* Ta-Mo-Ga compound TaMoGa (space group I4mm): r²SCAN colour CIELAB (L*) 77, colour CIELAB (a*) 1, colour CIELAB (b*) 0.00, colour CIELAB (C*) 1
* NaCrAsO (space group Pmma): r²SCAN colour CIELAB (L*) 62, colour CIELAB (a*) 0.00, colour CIELAB (b*) -4, colour CIELAB (C*) 4